Computed values

- Pd7AlGe2 (space group I4/mmm), (100) surface, 6.0 Å film: r2SCAN+D3(BJ)-ATM vacuum work function 4.70 eV
- Y2CuTe, (010) film, about 11 Å thick, orientation given in the ordered crystal's axes, with sulfur in place of the outermost tellurium: vdW-DF vacuum work function 2.90 eV
- Ni2AuIn4(10-11) surface (space group R-3m), 10.7 Å thick film: r2SCAN meta-GGA vacuum work function 4.02 eV
- Ti3FeIr2 (space group P4/mmm), (110) surface, 10.3 Å film: HSE06 hybrid DFT vacuum work function 4.59 eV
- SrLa4Se5(001) surface (space group I4/mmm), 15.1 Å thick film: HSE06 hybrid DFT vacuum work function 2.43 eV
- Hf2Nb2CN3(110) surface (space group P2/m), 8.0 Å thick film: HSE06 hybrid DFT vacuum work function 3.70 eV
- Ti2CrRh(110) surface (space group P4/mmm), 10.6 Å thick film: r2SCAN meta-GGA vacuum work function 4.35 eV
- LiNbIrAl (space group F-43m), (110) surface, 10.8 Å film: vdW-DF-C09 vacuum work function 3.39 eV
- Au5Ag2Cu(100) surface (space group I4/mmm), 10.0 Å thick film: DFT (PBEsol) vacuum work function 4.89 eV
- Zr2TaGe6(001) surface (space group C222), 6.9 Å thick film: r2SCAN+rVV10 vacuum work function 3.83 eV
- LaRh4In6(001) surface (space group I-42m), 14.9 Å thick film: DFT (PBEsol) vacuum work function 4.18 eV
- Zr2VN2(110) surface (space group C2/m), 12.3 Å thick film: r2SCAN+SOC vacuum work function 2.88 eV
- HfTiTa2Ge2(100) surface (space group I4mm), 7.6 Å thick film: HSE06 hybrid DFT vacuum work function 4.22 eV
- NaO3 (space group Imm2), (110) surface, 13.4 Å film: TM vacuum work function 4.32 eV
- Hf3Ti2TaN6(010) surface (space group C2/m), 4.7 Å thick film: DFT (PBEsol) vacuum work function 3.47 eV
- Th2Pd2In(100) surface (space group P4/mbm), 11.7 Å thick film: r2SCAN meta-GGA vacuum work function 3.11 eV
- YB2C(010) surface (space group Pbam), 13.6 Å thick film: HSE06 hybrid DFT vacuum work function 3.29 eV
- MnSi2, (001) film, thickness ~15 Å, Au replacing the outermost Si atoms: PBEsol+SOC vacuum work function 4.91 eV
- Mg6Ga2N(111) surface (space group Fm-3m), 9.9 Å thick film: MS-PBEl vacuum work function 3.66 eV
- Ni2ZnAl2(0001) surface (space group P-3m1), 4.9 Å thick film: HSE06 hybrid DFT (remark: doubtful) vacuum work function 4.48 eV
- Ag7Cu2(10-10) surface (space group P-3m1), 9.8 Å thick film: r2SCAN meta-GGA vacuum work function 4.29 eV
- Zr8N3O2 (space group C2/m), (110) surface, 11.0 Å film: vdW-DF3-opt2 vacuum work function 3.38 eV
- VCo4Ga3 (space group I4/mmm), (100) surface, 4.0 Å film: r2SCAN meta-GGA (remark: doubtful) vacuum work function 4.61 eV
- YAl(001) surface (space group Cmcm), 4.4 Å thick film: DFT-LDA vacuum work function 3.51 eV
- GaAlAsSb(010) surface (space group Cm), 13.3 Å thick film: r2SCAN+D3(BJ) vacuum work function 4.54 eV
- SnSi3C2Ge2 (space group P3m1), (11-20) surface, 5.4 Å film: r2SCAN meta-GGA vacuum work function 4.82 eV
- Ag5Se4 (space group I4/m), (001) surface, 8.6 Å film: vdW-DF-C09 vacuum work function 5.36 eV
- Ir2Ni, (001) film, ~12 Å thick ({110} of the parent cubic lattice), outermost Ir replaced by Cu: DFT (PBEsol) vacuum work function 4.49 eV
- Zr2PbC MAX phase(11-20) surface, 5.1 Å thick film: HSEsol vacuum work function 3.24 eV
- Ag2PdO2(010) surface (space group Immm), 4.5 Å thick film: r2SCAN meta-GGA vacuum work function 4.96 eV
- Pt3Sn4(001) surface (space group C2/m), 16.2 Å thick film: HSE12s vacuum work function 4.54 eV
- IrPdZnSn(100) surface (space group I-4m2), 10.3 Å thick film: DFT-LDA vacuum work function 4.52 eV